Q: What does r2SCAN meta-GGA give for TaZn<sub>7</sub> (space group Fm-3m, no. 225) (uniaxially strained by +3% along [111])?
A: The average DOS within approximately ±0.2 eV of the Fermi level is 0.257 states/eV per atom and the applied uniaxial stress (σ > 0 for tension) is 4.368 GPa.

Task: estimate the MS-PBEl result for β1-trinickel silicide.
Answer: average DOS within approximately ±0.2 eV of the Fermi level 0.551 states/eV per atom and mean carrier speed at the Fermi energy 1.621 10⁵ m/s

Q: What does GGA-PBEsol give for Y2RePt3Si4 (space group P-4m2)?
A: The average DOS within approximately ±0.2 eV of the Fermi level is 0.372 states/eV per atom.

Task: estimate the r2SCAN meta-GGA result for MoRu<sub>5</sub> (space group Cmmm, no. 65) (-1% equibiaxial strain in (001)).
Answer: average DOS within approximately ±0.2 eV of the Fermi level 1.055 states/eV per atom, E<sub>strain</sub> 4.001 meV atom⁻¹ and avg. in-plane stress (+ = tension) -4.405 GPa

Task: estimate the DFT-LDA result for Ta2Co2Ag (space group P4/mbm).
Answer: average DOS within approximately ±0.2 eV of the Fermi level 0.804 states/eV per atom

Task: estimate the LAK result for PuRh<sub>3</sub> (space group Pm-3m, no. 221) (+3% equibiaxial strain in (110)).
Answer: average DOS within approximately ±0.2 eV of the Fermi level 4.259 states/eV per atom and mean carrier speed at the Fermi energy 1.015 10⁵ m/s

Q: What does r2SCAN meta-GGA give for ordered TaMo<sub>0.75</sub>W<sub>0.25</sub> (space group P4/mmm, no. 123) (at the lattice parameters of Ta<sub>4</sub>Nb<sub>3</sub>W)?
A: The average DOS within approximately ±0.2 eV of the Fermi level is 0.805 states/eV per atom.

Task: estimate the DFT-LDA result for Y3Pt2Ni3 (space group P-62m).
Answer: average DOS within approximately ±0.2 eV of the Fermi level 0.461 states/eV per atom